DFT results

Q: What does DD-r2SCANH with spin-orbit coupling give for ordered In0.25Al0.75P [P-43m]?
A: The calculated energy band gap is 2.61 eV.

Task: estimate the r2SCAN result for Hf6O11F2 [P-1].
Answer: shear modulus G 81 GPa and Young's modulus (Y) 201 GPa

Q: What does r2SCAN give for Ac4AsSe3 [Pm-3m]?
A: The shear modulus G is 35 GPa and the Young's modulus (Y) is 89 GPa.

Task: estimate the r2SCAN result for the ZnCu2Ir(111) surface [P4/mmm].
Answer: electron work function 4.88 eV